Compound & Symmetry & Method & Result \\
\hline
Li2CrUSe4 & P2/m & r2SCAN meta-GGA & normalized first moment of the occupied Se 4p projected density of states about E_F -3.42 eV \\
shandite-type Co3InSnS2 & - & r2SCAN meta-GGA & normalized first moment of the occupied Sn 5s projected density of states about E_F -7.77 eV; electron occupation of the 5p subshell per tin atom 2.5; normalized first moment of the occupied Sn 5p projected density of states about E_F -3.89 eV; electron occupation of the 3p subshell per sulfur atom 4.4; normalized first moment of the occupied S 3p projected density of states about E_F -5.04 eV \\
Y6SnAs2Te3 & #12 & r2SCAN+rVV10 & normalized first moment of the occupied As 4s projected density of states about E_F -11.36 eV; electron occupation of the 4p subshell per arsenic atom 4.0; normalized first moment of the occupied As 4p projected density of states about E_F -3.29 eV; electron occupation of the 5s subshell per tellurium atom 1.6; normalized first moment of the occupied Te 5s projected density of states about E_F -12.47 eV; electron occupation of the 5p subshell per tellurium atom 4.6 \\
ZrTeSe2 & #11 & r2SCAN+rVV10 & normalized first moment of the occupied Se 4p projected density of states about E_F -3.09 eV \\